Calculated properties

| Compound | Space group | Case | Functional | EA (semi-local DFT) [eV] | Ionization energy (IE) calculated with a semilocal XC functional [eV] |
|---|---|---|---|---|---|
| mercury(II) orthoborate(0001) | R-3c, no. 167 | - | r²SCAN+rVV10 | 3.83 | 6.76 |
| O12 Ru2 Y5(1 1 -2) | C2/m, no. 12 | - | DFT-r2SCAN | 4.40 | 5.66 |
| La1 O4 Sr1(1 1 -1) | Cm, no. 8 | - | r²SCAN+rVV10 | 4.87 | 5.11 |
| K2HfO3 | P63/mcm | (11-20) surface | r²SCAN+rVV10 | -0.96 | 3.94 |